Crystal, Symmetry, Case, Functional, Electron affinity χ [eV]
CoV2O10P2, P2_1/c, "(010) face, terminated by a half layer of O, with V beneath, from the bulk band edges", r2SCAN+U, 4.17